GGA-PBEsol predicts that CdBi2O6 (P-31m) has a B0 of 102 GPa.
In the lab, RbCl (Fm-3m) shows a bulk modulus of 15.9 GPa (single crystal, 298 K, from single-crystal elastic constants). GGA-PBEsol predicts that rubidium chloride (R-3m) has a B0 of 20 GPa.
GGA-PBEsol predicts that Ti2RuCu (P4mm) has a B0 of 170 GPa.
PET-OMat-S (machine-learned potential) predicts that HgZn2S3 (I-4m2) has a B0 of 61 GPa.